Computed values

Task: estimate the r2SCAN result for the (010) surface of CrNiP (Pnma) (7.0 Å film) (remark: not the ground state).
Answer: magnetic moment 1.01 μ_B/atom

Task: estimate the LDA+U result for trigonal Co2CdF6 (10-10) (P-31m, trigonal) (slab thickness = 17.9 Å).
Answer: magnetic moment 0.67 μ_B/atom

Task: estimate the MS-PBEl result for triclinic TiZrMn4Se8 (P-1, triclinic).
Answer: magnetic moment 1.43 μ_B/atom

Task: estimate the PBEsol result for monoclinic ZrMnSrN3 (P2_1/m, monoclinic).
Answer: magnetic moment 0.23 μ_B/atom

Q: What does WC give for orthorhombic PtEr (100) (Pnma, orthorhombic) (slab thickness = 3.5 Å)?
A: The magnetic moment is 1.22 μ_B/atom.

Q: What does LDA give for a (111) film of Cs2MnBr6 (about 12 Å thick (on the ordered crystal's own axes), with Tl for the outermost Cs)?
A: The magnetic moment is 0.33 μ_B/atom.

Q: What does r2SCAN+rVV10 give for monoclinic NiNaO2 (010) (P2_1/c, monoclinic) (slab thickness = 7.5 Å)?
A: The magnetic moment is 0.25 μ_B/atom.

Task: estimate the r2SCAN result for PtCo3 (Fmmm).
Answer: magnetic moment 1.56 μ_B/atom